Simulation summary

1. hydroxylated α-Al2O3(0001), with 15.3 bridging OH per nm², Si atom (in Cl2HSi; bonded to H and 2 Cl, and to O of the surface) of the adsorbed product of the step O-H* + SiHCl3 → O-SiHCl2* + HCl, coverage 0.73 per nm²: PBEsol ΔSCF on r2SCAN+rVV10 geometries (remark: not checked against measurements; the product may have lower forms) core-level Si 2p3/2 binding-energy shift (relative to Si bonded to H and 3 Cl in gaseous SiHCl3) -2.79 eV
2. amorphous SiO2 with 4.1 OH per nm², Si atom (in a molecule with no bond to the surface; bonded to 2 H and 2 N) of intact adsorbed SiH2(NEt2)2, coverage 0.69 per nm²: r2SCAN ΔSCF on r2SCAN+rVV10 geometries (remark: not checked against measurements; one small patch, and a learned potential made the glass; the surface is metastable, as it has a lower form) core-level Si 2p3/2 binding-energy shift (relative to Si bonded to 2 H and 2 N in gaseous SiH2(NEt2)2) 0.19 eV, initial-state part of the Si 2p3/2 shift (relative to Si bonded to 2 H and 2 N in gaseous SiH2(NEt2)2) 0.97 eV, final-state (screening) part of the Si 2p3/2 shift (relative to Si bonded to 2 H and 2 N in gaseous SiH2(NEt2)2) -0.78 eV
3. bare amorphous InGaZnO4 substrate, Si atom (in Cl2HSi; bonded to H and 2 Cl, and to O of the surface) of reacted SiHCl3 (split into Cl2HSi (on O and Zn) and Cl (on Ga)), at a coverage of 0.86/nm²: PBEsol ΔSCF on r2SCAN+rVV10 geometries (remark: not checked against measurements; one small patch, and a learned potential made the glass; other products may be lower) core-level Si 2p3/2 binding-energy shift (relative to Si bonded to H and 3 Cl in gaseous SiHCl3) -0.97 eV
4. F/Si(100)-(2×1) (1 ML, one F per dimer atom), Si atom (in C3H9Si; bonded to 3 C, and to F of the surface) of reacted SiHMe3 (split into C3H9FSi (with F from the slab, with no bond to the surface) and H (on Si)), at a coverage of 0.85/nm²: PBEsol ΔSCF on r2SCAN+rVV10 geometries (remark: not checked against measurements; other products may be lower) core-level Si 2p3/2 binding-energy shift (relative to Si bonded to H and 3 C in gaseous SiHMe3) 1.00 eV
5. Ru(0001) slab with an ordered (2×2) overlayer of O adatoms in threefold hcp positions (¼ monolayer), Si atom (bonded to H and 3 C) of intact adsorbed SiHMe3, at a coverage of 0.99/nm²: r2SCAN ΔSCF on r2SCAN+rVV10 geometries (remark: not checked against measurements; at best metastable, as a reacted form is lower) core-level Si 2p3/2 binding-energy shift (relative to Si bonded to H and 3 C in gaseous SiHMe3, after adding the adsorbate-free surface's work function) -0.41 eV, initial-state part of the Si 2p3/2 shift (relative to Si bonded to H and 3 C in gaseous SiHMe3, after adding the adsorbate-free surface's work function) 1.83 eV, final-state (screening) part of the Si 2p3/2 shift (relative to Si bonded to H and 3 C in gaseous SiHMe3, after adding the adsorbate-free surface's work function) -2.24 eV
6. hydroxylated (-111) surface of monoclinic HfO2 with 2.3 terminal and 2.3 bridging OH groups per nm², Si atom (bonded to N and 3 C) of intact adsorbed SiMe3(NMe2), at a coverage of 0.76/nm²: r2SCAN ΔSCF on r2SCAN+rVV10 geometries (remark: not checked against measurements) core-level Si 2p3/2 binding-energy shift (relative to Si bonded to N and 3 C in gaseous SiMe3(NMe2)) 0.06 eV, initial-state part of the Si 2p3/2 shift (relative to Si bonded to N and 3 C in gaseous SiMe3(NMe2)) 1.10 eV, final-state (screening) part of the Si 2p3/2 shift (relative to Si bonded to N and 3 C in gaseous SiMe3(NMe2)) -1.04 eV
7. bare C54-TiSi2(001), Si atom (bonded to H and 3 C) of intact adsorbed SiHMe3, coverage 0.64 per nm²: RPBE ΔSCF on r2SCAN+rVV10 geometries (remark: not checked against measurements; the thin slab distorts; the surface is metastable, as it has a lower form; at best metastable, as a reacted form is lower) core-level Si 2p3/2 binding-energy shift (relative to Si bonded to H and 3 C in gaseous SiHMe3, after adding the adsorbate-free surface's work function) -1.00 eV
8. bare W(110), Si atom (in C6H17N3Si; bonded to 3 N, and to 2 W of the surface) of reacted SiH(NMe2)3 (split into C6H18N3Si (on W) and H (on W)), coverage 0.88 per nm²: RPBE ΔSCF on r2SCAN+rVV10 geometries (remark: not checked against measurements; other products may be lower) core-level Si 2p3/2 binding-energy shift (relative to Si bonded to H and 3 N in gaseous SiH(NMe2)3, after adding the adsorbate-free surface's work function) -0.22 eV
9. clean Cu(111) surface, Si atom (in C6H16NSi; bonded to 2 H and N, and to 3 Cu of the surface) of reacted SiH3(NiPr2) (split into C6H16NSi (on Cu) and H (on Cu)), at a coverage of 1.14/nm²: PBEsol ΔSCF on r2SCAN+rVV10 geometries (remark: not checked against measurements; other products may be lower) core-level Si 2p3/2 binding-energy shift (relative to Si bonded to 3 H and N in gaseous SiH3(NiPr2), after adding the adsorbate-free surface's work function) -1.39 eV
10. non-crystalline Si3N4 functionalized with NH2 at 4.3 groups/nm² and NH at 4.3 groups/nm², Si atom (in F3Si; bonded to 3 F, and to N of the surface) of reacted SiF4 (split into F3Si (on N) and F (on Si)), at a coverage of 0.86/nm²: HSE06 ΔSCF on r2SCAN+rVV10 geometries (remark: not checked against measurements; one small patch, and a learned potential made the glass; the surface is metastable, as it has a lower form; other products may be lower) core-level Si 2p3/2 binding-energy shift (relative to Si bonded to 4 F in gaseous SiF4) -3.97 eV
11. bare NiSi(010), in the setting Pnma, whose b is the shortest axis, Si atom (in SiH; bonded to H, and to 4 Ni and Si of the surface) of reacted SiH2 (split into SiH (on Ni and Si) and H (on Ni)), coverage 0.89 per nm²: RPBE ΔSCF on r2SCAN+rVV10 geometries (remark: not checked against measurements; the thin slab distorts; the surface is metastable, as it has a lower form; other products may be lower) core-level Si 2p3/2 binding-energy shift (relative to Si bonded to 2 H in gaseous SiH2, after adding the adsorbate-free surface's work function) -3.95 eV
12. clean Ir(111) surface, Si atom (in Cl3Si; bonded to 3 Cl, and to Ir of the surface) of reacted SiCl4 (split into Cl3Si (on Ir) and Cl (on Ir)), at a coverage of 0.98/nm²: PBEsol ΔSCF on r2SCAN+rVV10 geometries (remark: not checked against measurements; other products may be lower) core-level Si 2p3/2 binding-energy shift (relative to Si bonded to 4 Cl in gaseous SiCl4, after adding the adsorbate-free surface's work function) -3.03 eV
13. clean RuAl(110) surface, Si atom (in SiH; bonded to H, and to 2 Ru of the surface) of reacted SiH2I2 (split into SiH (on Ru), H (on Ru), I (on Ru) and I (on Al and Ru)), at a coverage of 1.00/nm²: PBEsol ΔSCF on r2SCAN+rVV10 geometries (remark: not checked against measurements; other products may be lower) core-level Si 2p3/2 binding-energy shift (relative to Si bonded to 2 H and 2 I in gaseous SiH2I2, after adding the adsorbate-free surface's work function) -3.72 eV
14. bare monoclinic-phase ZrO2 (-111) substrate, Si atom (bonded to N and 3 C; one of 2 alike) of intact adsorbed SiMe3(NHSiMe3), at a coverage of 0.75/nm²: HSE06 ΔSCF on r2SCAN+rVV10 geometries (remark: not checked against measurements; at best metastable, as a reacted form is lower) core-level Si 2p3/2 binding-energy shift (relative to Si bonded to N and 3 C in gaseous SiMe3(NHSiMe3)) 0.14 eV
15. clean CoSi2(111) with the surface stacking sequence Si/Co/Si, Si atom (bonded to 2 H, and to Co and Si of the surface) of intact adsorbed SiH2, at a coverage of 0.91/nm²: RPBE ΔSCF on r2SCAN+rVV10 geometries (remark: not checked against measurements) core-level Si 2p3/2 binding-energy shift (relative to Si bonded to 2 H in gaseous SiH2, after adding the adsorbate-free surface's work function) -3.92 eV